First-principles data

| formula | symmetry | functional | result |
|---|---|---|---|
| monoclinic NaLi3Fe4Mo4O20 | No. 8 | r2SCAN+U | computed band-gap energy 2.4 eV |
| HfTaC | Pmn21 | the learned potential PET-MAD, at its own relaxed structure and not DFT's | volume V after geometry optimisation with a machine-learned force field 14.71 A^3/atom; MLIP formation energy (MLIP-relaxed structures) -0.695 eV per atom; energy relative to competing phases from a machine-learning potential at its own optimized geometries 52 meV per atom |